We ran DFT (PBEsol) on a neutral P-on-Se antisite (site 4 of 4) in KTiPSe5 (space group P-1) (32-atom cell, from the pure elements) and found that its defect formation energy is 1.71 eV.
We ran r2SCAN+D3(BJ)-ATM on a neutral Ge antisite on the Si site (next to 2 Si and 2 Sn) in ordered Sn<sub>0.5</sub>Ge<sub>0.125</sub>Si<sub>0.375</sub> (space group No. 38) (32-atom supercell, elemental reference states) and found that its defect formation energy is -0.11 eV.
When a neutral missing O atom (site 3 of 4) in ordered Sn<sub>0.25</sub>Si<sub>0.75</sub>O<sub>2</sub> (space group No. 5) (24-atom supercell, elemental reference states) is calculated with SevenNet-0+D3(BJ) (machine-learned potential), the defect formation energy is 4.09 eV.
When a neutral Ge vacancy (10-fold site) in LaGe5 (space group Immm) (24-atom cell, Ge-rich) is calculated with HSE06 hybrid DFT (remark: doubtful: it includes the strain energy of another functional's geometry), the defect formation energy is -0.28 eV.
We ran PET-OMAD-S (machine-learned potential) on a neutral Zr antisite on the Sc site in ScZrSnC (space group No. 187) (32-atom supercell, elemental reference states) and found that its defect formation energy is -0.33 eV.
When a neutral Al-on-Cu antisite in RuCu3Al8 (space group Pm-3m) (24-atom cell, from the pure elements) is calculated with HSE06 hybrid DFT (remark: doubtful: it includes the strain energy of another functional's geometry), the defect formation energy is 0.83 eV.
When a neutral missing Hf atom in HfTiNi<sub>2</sub>Si<sub>2</sub> (space group No. 31) (24-atom supercell, elemental reference states) is calculated with SOGGA (remark: doubtful: it includes the strain energy of another functional's geometry), the defect formation energy is 4.52 eV.
When a neutral Ni vacancy in LaNiSiN (space group P4/nmm) (32-atom cell, from the pure elements) is calculated with DFT (PBEsol), the defect formation energy is 2.22 eV.